Formula; Symmetry; System; Theory; Remark; Transverse orbital magnetoresistance Δρ/ρ (averaged over three axes, with field times mean free path at 100 T nm) [%]; Transverse orbital magnetoresistance Δρ/ρ (averaged over three axes, with field times mean free path at 1000 T nm) [%]; Longitudinal orbital magnetoresistance Δρ/ρ (averaged over three axes, with field times mean free path at 100 T nm) [%]; Longitudinal orbital magnetoresistance Δρ/ρ (averaged over three axes, with field times mean free path at 1000 T nm) [%]
Mo6SnSe8; R-3; geometry optimized at the r²SCAN level; HSE06 + Boltzmann transport with a constant mean free path; not checked against measurements; 2.8; 83; 1.1; 19